Ba2SrMg3O6 (C2) | LAK | mean atomic volume 16.7 Å^3/atom
Mg3GaAlN4 (Cc), neutral gallium-on-aluminum antisite defect (GaAl), 36-site supercell | r²SCAN+rVV10 | computed width of the largest electronic gap close to EF 2.552 eV | computed electronic gap between occupied and empty levels 2.552 eV